Calculated properties

Within rev-vdW-DF2//r²SCAN+rVV10, pyridine adsorbed on hydroxylated α-Al2O3(0001), with 5.1 terminal OH and 5.1 bridging OH per nm² (coverage 0.73 per nm², intact) (remark: not checked against measurements; a bond of the surface opens) is found to have an adsorption energy E_ads (negative = exothermic) of -1.28 eV.
adsorbed SiH3N(CH3)2 on dmap-precovered (1.9 nm⁻²) Ni/Si-terminated NiSi(111) (1.54 nm² cell, dmap: 1-dimethylamino-2-propoxide) was studied in optB88-vdW//rev-vdW-DF2 (remark: the same calculation in rev-vdW-DF2 missed its lab check on clean surfaces; an adsorbed state may be short-lived; the layer has a lower arrangement that the search missed), where its E_ads (negative if bound) equals -1.11 eV.